Simulation summary

Task: estimate the DFT (PBEsol) result for body-centered cubic elemental rubidium (remark: from a calculation that gave no moduli).
Answer: stiffness matrix element C11 3.3 GPa, stiffness matrix element C12 2.8 GPa, stiffness matrix element C13 2.8 GPa, stiffness matrix element C33 3.3 GPa, stiffness matrix element C44 2.1 GPa and stiffness matrix element C66 2.1 GPa
In the lab, it shows a C11 of 2.96 GPa (single crystal, 298 K), a C12 of 2.44 GPa (single crystal, 298 K) and a C44 of 1.71 GPa (cubic, single crystal, 170 K).